Simulation summary

Q: What does r2SCAN+rVV10 give for a shorted capacitor of tetragonal (P4mm) BaTiO3 (001) between VN(001) electrodes (17 cation planes thick, ending in BaO, rock-salt VN strained to fit the film, abrupt single-domain model, at the interface that the polarization points toward) (remark: not checked against measurements)?
A: The areal density of contacts from the film's Ba to the electrode's V is 31.8 per nm², the shortest length of contacts from the film's Ba to the electrode's V is 3.22 Å, the mean length of contacts from the film's Ba to the electrode's V is 4.01 Å, the areal density of contacts from the film's Ba to the electrode's N is 25.4 per nm², the shortest length of contacts from the film's Ba to the electrode's N is 3.41 Å and the mean length of contacts from the film's Ba to the electrode's N is 3.41 Å.

Task: estimate the r²SCAN result for an O atom (of a hydroxyl; neighbours Zn at 2.14 Å (which has 4 O), In at 2.20 Å (6 O), In at 2.40 Å (6 O); H at 1.002 Å; 1.0 Å from the defect) at interstitial H (charge -1; as a hydroxyl; nearest metals In at 2.2 Å, Zn at 2.4 Å, Zn at 2.5 Å, In at 2.5 Å and In at 2.9 Å) in a-In–Ga–Zn–O with cation ratio In:Ga:Zn = 5:1:6 (remark: such values missed their lab check; a learned potential made the glass; metals trap two of the electrons, and in HSE06 such forms are almost never as stable as charge +1; includes a lasting rearrangement of the glass).
Answer: quadrupole coupling C_Q of ¹⁷O -4.11 MHz and field-gradient asymmetry η 0.45